Calculated properties

Rh1 S4 Ta1, nanosheet / HSE06 / computed E_gap 1.11 eV